DFT results

VPd3 (Pm-3m), +2.4% biaxial strain in the (111) plane / r²SCAN+SOC (remark: not the ground state) / net magnetization: 0.36 μB/atom